Calculations on Hf3CuSi3 in C2/m with derived from the RPA on the volume (on r²SCAN's orbitals) yield a density (RPA) of 10.09 g/cm3.

With derived from the RPA on the volume (on r²SCAN's orbitals), we obtain for Ag2In2SeS3 in C2 a density (RPA) of 5.12 g/cm3.

Calculations on Mg$_{5}$O$_{4}$(OH)$_{2}$ in P$\bar{3}$m1 with derived from the RPA on the volume (on r²SCAN's orbitals) yield a density (RPA) of 3.171 g/cm3.

With derived from the RPA on the volume (on r²SCAN's orbitals), we obtain for BaMgO$_{2}$ in P3$_{1}$21 a density (RPA) of 4.737 g/cm3.

With derived from the RPA on the volume (on r²SCAN's orbitals), we obtain for LaAlSi$_{2}$ in P$\bar{3}$m1 a density (RPA) of 4.28 g/cm3.

With derived from the RPA on the volume (on r²SCAN's orbitals), we obtain for La2CCl in R-3m a density (RPA) of 5.80 g/cm3.

Calculations on Mg$_{3}$(BO$_{3}$)(OH)$_{2}$F in Pm with derived from the RPA on the volume (on r²SCAN's orbitals) yield a density (RPA) of 2.847 g/cm3.

Calculations on CrB-type SrSi in Cmcm with derived from the RPA on the volume (on r²SCAN's orbitals) yield a density (RPA) of 3.53 g/cm3. Experiment gives it a density of 3.39 g/cm³ (CrB type (CaSi isotype), single crystal).